Within HSE06, Pd5S5O3 in Cm is found to have a calculated VBM–CBM gap of 0.00 eV.
Pd4Mg3Al in Im-3m was studied in WC, where its average DOS within approximately ±0.4 eV of the Fermi level equals 0.370 states/eV per atom.
Within PBEsol, B3AlSb4 in Amm2 is found to have a volume per atom of 20.7 Å³ per atom.
Within rVV10, C2H12Ga2N2 in P2_1/c (under an applied pressure of 4 GPa) is found to have a volume per atom of 7.9 Å³ per atom.
Within r²SCAN, MnGaAl in P4_2/mmc is found to have an average DOS within approximately ±0.2 eV of the Fermi level of 0.407 states/eV per atom, a degree of spin polarisation around EF of -13.74 %, an isotropic shear modulus μ (Hill approximation) of 64.78 GPa, an isotropic Young's modulus in the Voigt–Reuss–Hill (VRH) scheme of 158.4 GPa, an elastic stiffness constant C11 of 219.3 GPa and an elastic stiffness constant C12 of -10.30 GPa.
An isolated sheet of ZrS2 (zirconium disulfide) (lattice parameters set to SnS2 values) was studied in r²SCAN, where its orientationally averaged effective hole mass (harmonic average) equals 0.280 mₑ.
Within r²SCAN+D3(BJ), C6H22Br4N2Sn in P-1 (at 1 GPa) is found to have a volume per atom of 10.6 Å³ per atom.
Ba3Co in Cmmm was studied in HSE06, where its calculated VBM–CBM gap equals 0.00 eV.
CoAg2Ni6Cu6 in Fmm2 (under an applied pressure of 2 GPa) was studied in r²SCAN, where its net magnetization equals 0.37 μ_B/atom.
Ag2HgSiS2Te2 in C2 was studied in HSE06, where its calculated VBM–CBM gap equals 1.15 eV.
Pd4CoNiIn6 in I4/mmm was studied in r²SCAN, where its net magnetization equals 0.13 μ_B/atom.
Within PBEsol, CoNiAl in I4mm is found to have a K0 of 186 GPa.
Rh3Co5 in Pmm2 was studied in MACE-MPA-0 (machine-learned potential), where its K0 equals 214 GPa.
Mo2Au in I4/mmm (under an applied pressure of 5 GPa) was studied in r²SCAN, where its cell parameter a equals 2.663 Å, its c equals 13.37 Å, its D_calc equals 13.62 g/cc, its average nearest-neighbour interatomic distance equals 2.663 Å, its shortest Au nearest-neighbour distance equals 2.663 Å and its longest Au bond length in the first coordination shell equals 2.914 Å.
Within LDA, BaK2GeSSe3 in P1 is found to have an orientationally averaged effective hole mass (harmonic average) of 1.406 mₑ.
Y3NbO7 in Cmcm was studied in PET-OMAD-S (machine-learned potential), where its volume per atom equals 12.8 Å³ per atom.
Within r²SCAN, Mo2FeGaN in P4/mmm (lattice parameters set to Cr2FeGaN values) (remark: doubtful: a control may not isolate what it is meant to, or may not be quite as described) is found to have an average nearest-neighbour interatomic distance of 2.122 Å and a ⟨dNN⟩ (Mo site, 2-fold coordination) of 1.982 Å.
Within HSE06, AuGe4P2 in C2/m is found to have a calculated VBM–CBM gap of 0.00 eV.
MnTiF6 in Fm-3m was studied in TASK, where its largest local spin magnetic moment μ_spin equals 4.687 Bohr magnetons.
VAl2Fe in I-4m2 was studied in PBEsol+DMFT, where its largest long-lived d-shell local moment in the paramagnetic state equals 0.587 Bohr magnetons, its largest instantaneous d-shell magnetic moment equals 1.917 Bohr magnetons and its quasiparticle mass enhancement factor m*/mb equals 1.589.
Within PBEsol, titanite-type CaGe2O5 in C2/c ((100) biaxial strain, ε = -1.2%) is found to have an orientationally averaged effective hole mass (harmonic average) of 2.517 mₑ, a total energy per atom referenced to zero strain of 3.625 meV per atom and an average in-plane normal stress (+ tensile, − compressive) of -3.963 GPa.
Within HSE06+D3, C32H22O2 in P2_1/c (under an applied pressure of 2 GPa) is found to have a calculated minimum vertical band gap of 2.197 eV and an orientationally averaged effective hole mass (harmonic average) of 0.668 mₑ.
Lu2Re2C3 in C2/m was studied in SevenNet-l3i5 (machine-learned potential) (remark: without LO-TO splitting), where its highest optical phonon frequency at Γ equals 974 cm⁻¹.
C10H10Br2CdN6O2 in P-1 was studied in LDA (remark: doubtful: it includes the strain energy of another functional's geometry), where its ΔHf equals -0.40 eV/atom.
Hf2O in P-3m1 was studied in PBEsol, where its average DOS within approximately ±0.2 eV of the Fermi level equals 0.250 states/eV per atom and its mean Fermi speed equals 6.315 10⁵ m/s.
K2LiTiCl6 in P-3m1 was studied in PBEsol0, where its calculated VBM–CBM gap equals 3.20 eV.
NbCo3Ni2 in P4/mmm was studied in MACE-MPA-0 (machine-learned potential), where its volume per atom equals 12.2 Å³ per atom.
Ag3SbTe4 in C2/m was studied in r²SCAN, where its average DOS within approximately ±0.2 eV of the Fermi level equals 0.407 states/eV per atom.
Within r²SCAN, KAuCl4 (potassium tetrachloroaurate(III)) in P2_1/c ([010] axis strained uniaxially by +1.6%) is found to have a longest K bond length in the first coordination shell of 3.558 Å.
Ru4Ga in I4/m was studied in optB88-vdW, where its average DOS within approximately ±0.2 eV of the Fermi level equals 1.218 states/eV per atom.
Within PBEsol, TlHF2 in P6_3/mmc is found to have a lowest optical phonon frequency at Γ (imaginary shown as negative) of 12.91 cm⁻¹, a mean electronic dielectric constant ε∞ of 2.470, a n_avg (long-wavelength limit, mean over directions) of 1.572 and a birefringence Δn (ne − no) of -0.025.
Within HSE06, In2AlB2N5 in Cm is found to have a calculated minimum vertical band gap of 2.490 eV.